Calculated properties

According to r2SCAN+rVV10, tetragonal Hg3BeTe4 (space group I-42m) has a splitting of the top two valence bands of 0.00 eV.
At the DFT-r2SCAN level, triclinic CeHf7O16 (space group P1) shows a splitting of the top two valence bands of 0.07 eV.